CoY3 in Cmcm by DFT-PBEsol -> density of states within about 0.2 eV of the Fermi level 1.350 states/eV per atom
LaAg5Se4 in C2/m, -1.6% biaxial strain in the (100) plane by MACE-MPA-0 (machine-learned potential) -> energy relative to the unstrained cell 2.148 meV/atom, mean in-plane stress, positive in tension -0.862 GPa
bcc Pb, uniaxial [001] strain of -0.5% by DFT-r2SCAN -> density of states within about 0.2 eV of the Fermi level 0.571 states/eV per atom, mean Fermi velocity 13.59 10⁵ m/s, energy relative to the unstrained cell -0.203 meV/atom, uniaxial stress, positive in tension 0.307 GPa
Rh4PdNi in Amm2 by DFT-PBEsol -> magnetic moment 0.1 μB per atom